When AsS (space group No. 12) is calculated with rVV10, the DOS within ~0.4 eV of E_F is 0.128 states/eV per atom, the Hill-averaged shear modulus G_H is 10.12 GPa, the VRH-averaged elastic modulus E is 26.62 GPa and the Voigt-Reuss-Hill Poisson ratio ν_VRH is 0.316.